First-principles data

* GeSi2N4(0 1 0) slab (P21/m), d_slab = 4.5 Å: HSE06@PBE computed Eg 1.91 eV
* Fe2CoAu (Pmmm): PBE mean density of states in a window of roughly ±0.2 eV centred on EF 0.747 states/eV per atom, average Fermi velocity 3.382 10⁵ m/s, DOS spin polarization near EF -51.76 %, Hill shear modulus 49.95 GPa, aggregate Young's modulus Y (VRH) 135.6 GPa, maximum local spin moment 2.706 μ_B